Calculated properties

Q: What does DFT-r2SCAN give for the (1-20) surface of WHf5Sr24O36 (P-3)?
A: The work function is 1.99 eV.

Q: What does DFT-r2SCAN give for AlCoFe14 (Cmmm)?
A: The density is 7.65 g/cm^3, the energy relative to competing phases is 11 meV/atom, the cohesive energy of the solid is 4.68 eV atom⁻¹ and the DOS(E_F) is 0.48 per eV per atom.

Task: estimate the DFT-r2SCAN result for La3Ga5O12 (Ia-3d).
Answer: heat of formation -2.75 eV atom⁻¹

Task: estimate the DFT-r2SCAN result for the (1-11) surface of Al7CoSi8O28 (P1).
Answer: γ_surf 1.09 J m⁻²

Task: estimate the DFT-r2SCAN result for CsCl-type GdAl (Pm-3m).
Answer: volume per atom 24.0 Å³ per atom

Q: What does DFT-HSE06 give for TaTiTbO6 (Pmn21) (remark: 4f levels left out)?
A: The calculated band gap is 4.73 eV.

Task: estimate the DFT-HSE06 result for MgXe7I8F56 (C2/m).
Answer: calculated band gap 4.83 eV

Q: What does PET-MAD scaled to r2SCAN, in a cluster expansion on structures that the potential relaxed and DFT didn't give for CaAl2Ge2 (P-3m1) (pair: Al Ge)?
A: The antisite defect fraction x_AS(1000 K) from a DFT-scaled MLFF cluster expansion is 0.0 % and the DFT-scaled ordering energy (ML potential cluster expansion) is 301 meV/atom.

Q: What does r2SCAN+U give for ZnCu24Ba7O32 (P1)?
A: The G-modulus is 36 GPa and the E-modulus is 94 GPa.

Task: estimate the HSE06 with spin-orbit coupling result for BiInO4 (Cmmm).
Answer: offset of the lowest direct bandgap above the fundamental bandgap (HSE06 hybrid functional with spin–orbit interaction) 0.00 eV and decrease in the HSE06 bandgap on including SOC -0.05 eV

Task: estimate the r2SCANh result for Al15InC8S8 (C2).
Answer: volume per atom 15.4 Å³ per atom

In the lab, Lu3Al5O12 (Ia-3d) shows a density of 6.73 g/cm³ (garnet, single crystal).
Task: estimate the DFT-r2SCAN result for Lu3Al5O12 (Ia-3d).
Answer: density 6.72 g/cm^3, energy relative to competing phases -22 meV/atom and cohesive energy of the solid 6.81 eV atom⁻¹